First-principles data

Task: estimate the DFT (r2SCAN) result for Rb2CdP2O7 (space group P2_1/c).
Answer: rms displacement of P along the a axis at 298 K 0.098 Å, r.m.s. amplitude of vibration of phosphorus parallel to the b axis at 298 K 0.109 Å, u_rms of P along c at 298 K 0.109 Å, rms displacement of O along the a axis at 298 K 0.140 Å, r.m.s. amplitude of vibration of oxygen parallel to the b axis at 298 K 0.146 Å and u_rms of O along c at 298 K 0.130 Å

Q: What does r2SCAN+rVV10 give for magnesium hexafluoroantimonate (space group C2)?
A: The rms displacement of Mg along the a axis at 298 K is 0.097 Å, the r.m.s. amplitude of vibration of magnesium parallel to the b axis at 298 K is 0.098 Å, the u_rms of Mg along c at 298 K is 0.097 Å, the rms displacement of Sb along the a axis at 298 K is 0.090 Å, the r.m.s. amplitude of vibration of antimony parallel to the b axis at 298 K is 0.093 Å and the u_rms of Sb along c at 298 K is 0.089 Å.

Q: What does DFT (r2SCAN) give for Zn4MnSe4S (space group Imm2)?
A: The rms displacement of Se along the a axis at 298 K is 0.099 Å, the r.m.s. amplitude of vibration of selenium parallel to the b axis at 298 K is 0.099 Å, the u_rms of Se along c at 298 K is 0.101 Å, the rms displacement of S along the a axis at 298 K is 0.104 Å, the r.m.s. amplitude of vibration of sulfur parallel to the b axis at 298 K is 0.099 Å and the u_rms of S along c at 298 K is 0.105 Å.

Q: What does DFT (r2SCAN) give for CsPt(SO4)2 (space group P-1)?
A: The rms displacement of S along the a axis at 298 K is 0.107 Å, the r.m.s. amplitude of vibration of sulfur parallel to the b axis at 298 K is 0.130 Å, the u_rms of S along c at 298 K is 0.108 Å, the rms displacement of O along the a axis at 298 K is 0.132 Å, the r.m.s. amplitude of vibration of oxygen parallel to the b axis at 298 K is 0.150 Å and the u_rms of O along c at 298 K is 0.137 Å.

Q: What does DFT (r2SCAN) give for HgGa4As4S (space group R3m)?
A: The u_rms of Hg along c at 298 K is 0.118 Å, the root-mean-square displacement of mercury perpendicular to the c axis at 298 K is 0.170 Å, the u_rms of Ga along c at 298 K is 0.097 Å, the root-mean-square displacement of gallium perpendicular to the c axis at 298 K is 0.097 Å, the u_rms of As along c at 298 K is 0.092 Å and the root-mean-square displacement of arsenic perpendicular to the c axis at 298 K is 0.091 Å.

Task: estimate the r2SCAN+rVV10 result for Sr2BiGaS5 (space group Cmc21).
Answer: rms displacement of Sr along the a axis at 298 K 0.088 Å, r.m.s. amplitude of vibration of strontium parallel to the b axis at 298 K 0.122 Å, u_rms of Sr along c at 298 K 0.109 Å, rms displacement of Bi along the a axis at 298 K 0.087 Å, r.m.s. amplitude of vibration of bismuth parallel to the b axis at 298 K 0.098 Å and u_rms of Bi along c at 298 K 0.105 Å

Task: estimate the DFT (r2SCAN) result for SrAg2SnS4 (space group I222).
Answer: rms displacement of Sn along the a axis at 298 K 0.100 Å, r.m.s. amplitude of vibration of tin parallel to the b axis at 298 K 0.112 Å, u_rms of Sn along c at 298 K 0.106 Å, rms displacement of S along the a axis at 298 K 0.115 Å, r.m.s. amplitude of vibration of sulfur parallel to the b axis at 298 K 0.121 Å and u_rms of S along c at 298 K 0.131 Å

Task: estimate the DFT (r2SCAN) result for zinc selenide (space group R3m).
Answer: u_rms of Zn along c at 298 K 0.113 Å, root-mean-square displacement of zinc perpendicular to the c axis at 298 K 0.113 Å, u_rms of Se along c at 298 K 0.097 Å and root-mean-square displacement of selenium perpendicular to the c axis at 298 K 0.099 Å

Q: What does r2SCAN+rVV10 give for TlErP2Se6 (space group P2_1)?
A: The rms displacement of P along the a axis at 298 K is 0.098 Å, the r.m.s. amplitude of vibration of phosphorus parallel to the b axis at 298 K is 0.099 Å, the u_rms of P along c at 298 K is 0.103 Å, the rms displacement of Se along the a axis at 298 K is 0.115 Å, the r.m.s. amplitude of vibration of selenium parallel to the b axis at 298 K is 0.120 Å and the u_rms of Se along c at 298 K is 0.117 Å.

Q: What does r2SCAN+rVV10 give for Zn2P2S6 (space group C2/m)?
A: The rms displacement of Zn along the a axis at 298 K is 0.119 Å, the r.m.s. amplitude of vibration of zinc parallel to the b axis at 298 K is 0.118 Å, the u_rms of Zn along c at 298 K is 0.164 Å, the rms displacement of P along the a axis at 298 K is 0.080 Å, the r.m.s. amplitude of vibration of phosphorus parallel to the b axis at 298 K is 0.080 Å and the u_rms of P along c at 298 K is 0.108 Å.

Task: estimate the DFT (r2SCAN) result for TbBS3 (space group Pna2_1).
Answer: rms displacement of S along the a axis at 298 K 0.099 Å, r.m.s. amplitude of vibration of sulfur parallel to the b axis at 298 K 0.101 Å and u_rms of S along c at 298 K 0.092 Å

Q: What does r2SCAN+rVV10 give for Ag2CdGeTe3Se (space group Cm)?
A: The rms displacement of Ag along the a axis at 298 K is 0.204 Å, the r.m.s. amplitude of vibration of silver parallel to the b axis at 298 K is 0.206 Å, the u_rms of Ag along c at 298 K is 0.213 Å, the rms displacement of Cd along the a axis at 298 K is 0.159 Å, the r.m.s. amplitude of vibration of cadmium parallel to the b axis at 298 K is 0.156 Å and the u_rms of Cd along c at 298 K is 0.175 Å.

Task: estimate the r2SCAN+U result for Ni2ZrSnO6 (space group R3).
Answer: u_rms of O along c at 298 K 0.074 Å and root-mean-square displacement of oxygen perpendicular to the c axis at 298 K 0.070 Å

Task: estimate the r2SCAN+rVV10 result for ZnMnTe2 (space group R3m).
Answer: u_rms of Zn along c at 298 K 0.143 Å, root-mean-square displacement of zinc perpendicular to the c axis at 298 K 0.132 Å, u_rms of Mn along c at 298 K 0.132 Å, root-mean-square displacement of manganese perpendicular to the c axis at 298 K 0.144 Å, u_rms of Te along c at 298 K 0.125 Å and root-mean-square displacement of tellurium perpendicular to the c axis at 298 K 0.125 Å

Q: What does DFT (r2SCAN) give for LiSbS2 (space group C2/c)?
A: The rms displacement of Li along the a axis at 298 K is 0.283 Å, the r.m.s. amplitude of vibration of lithium parallel to the b axis at 298 K is 0.268 Å, the u_rms of Li along c at 298 K is 0.208 Å, the rms displacement of Sb along the a axis at 298 K is 0.117 Å, the r.m.s. amplitude of vibration of antimony parallel to the b axis at 298 K is 0.115 Å and the u_rms of Sb along c at 298 K is 0.136 Å.

Q: What does DFT (r2SCAN) give for CuMnTeS (space group R3m)?
A: The u_rms of S along c at 298 K is 0.125 Å and the root-mean-square displacement of sulfur perpendicular to the c axis at 298 K is 0.118 Å.